Simulation summary

| crystal | space group | theory | colour CIELAB (L*) | colour CIELAB (a*) | colour CIELAB (b*) | colour CIELAB (C*) |
|---|---|---|---|---|---|---|
| Cu2 Ge2 La1 Mg2 | R-3m | r2SCAN meta-GGA | 71 | 6 | -8 | 10 |
| Lu1 Sn2 | Cmcm | r2SCAN meta-GGA | 80 | 1 | 3 | 3 |
| Mo4 Pd1 Ti5 | P4/mmm | r2SCAN meta-GGA | 78 | 2 | 0.00 | 3 |
| Al1 Sc2 Zr5 | Amm2 | r2SCAN meta-GGA | 80 | 0.00 | 1 | 1 |
| TiRhAu2 | P4/nmm | r2SCAN meta-GGA | 79 | 1 | -5 | 5 |
| C1 S1 Zr4 | C2/m | r2SCAN meta-GGA | 75 | -1 | 7 | 7 |
| Ti2NiCu | P4/mmm | r2SCAN meta-GGA | 69 | 1 | -6 | 6 |
| Sc2NiZnC | P4/mmm | r2SCAN meta-GGA | 75 | -3 | 1 | 3 |